Cu2Mo [I4/mmm]; vdW-DF-C09; average DOS within approximately ±0.2 eV of the Fermi level 0.604 states/eV per atom; average Fermi velocity 5.511 10⁵ m/s; Voigt–Reuss–Hill shear modulus 74.54 GPa; E_VRH 199.7 GPa; elastic tensor component C11 316.7 GPa; elastic tensor component C12 141.3 GPa
InAgZr2 [Cmmm], same cell size and shape as Zr2ZnIn; AM05; average DOS within approximately ±0.2 eV of the Fermi level 1.009 states/eV per atom; average Fermi velocity 3.805 10⁵ m/s
Cr2WV [Fm-3m]; HSE06; average DOS within approximately ±0.2 eV of the Fermi level 0.475 states/eV per atom; average Fermi velocity 6.273 10⁵ m/s
Cu4AgTi [F-43m], shear strain of +3% between the [001] and [110] directions; LDA; average DOS within approximately ±0.2 eV of the Fermi level 0.690 states/eV per atom
Al3PtLa2 [R-3m]; PBEsol; average DOS within approximately ±0.2 eV of the Fermi level 0.543 states/eV per atom
IrNiRu [I4mm], same cell size and shape as RuNiCu; r2SCAN+rVV10; average DOS within approximately ±0.2 eV of the Fermi level 1.172 states/eV per atom; average Fermi velocity 4.185 10⁵ m/s; direction-averaged ω_p 7.778 eV; Drude ħω_p (ab-plane component) 8.121 eV; intraband plasma energy for polarisation parallel to the c axis 7.042 eV; product of resistivity and electron mean free path, averaged over directions 4.358 10⁻¹⁶ Ω m²
titanium monoarsenide (TiAs) [P-6m2]; PBEsol; average DOS within approximately ±0.2 eV of the Fermi level 0.707 states/eV per atom; average Fermi velocity 2.654 10⁵ m/s; spin polarization near the Fermi level -14.97 %; largest local magnetic moment (spin contribution) 0.523 μB
Al4CuPtSc2 [Amm2]; HSE06; average DOS within approximately ±0.2 eV of the Fermi level 0.221 states/eV per atom